Computed values

Within ωB97M-V//r2SCAN+rVV10 with a CCSD(T) cluster correction, the reaction O-Mg(C5H5)* + H2O + H2O → O-Mg(OH)* + CpH + H2O (co-reactant's ligand exchange; following O-H* + MgCp2 → O-Mg(C5H5)* + CpH; the grafted Mg is bonded to one O and one OH of the surface) on low-cristobalite SiO2(101) with 4.9 single silanol groups per square nanometre (1.63 nm² cell) (remark: r2SCAN+rVV10 missed its lab check on barriers) is found to have an activation barrier (from the adsorbed state) of 1.42 eV, a transition-state energy (relative to the separated reactants) of -0.44 eV, a reverse barrier (from the adsorbed products) of 1.16 eV and an overall barrier (largest rise from any state to a later one, desorption included) of 1.75 eV.
The reaction B2H6(g) → BH3* + BH3(g) (dissociative adsorption) at two neighbouring atoms of a step's edge (bare Si and bare Si) on otherwise H-covered Si(001)-(2×1) with SB steps (nonrebonded) (4.73 nm² cell) was studied in HSE06-D3(BJ)//r2SCAN+rVV10 (remark: r2SCAN+rVV10 missed its lab check on barriers; a spin crossing wasn't calculated; no saddle was found), where its activation barrier (from the adsorbed state) equals 1.33 eV and its overall barrier (largest rise from any state to a later one, desorption included) equals 1.33 eV.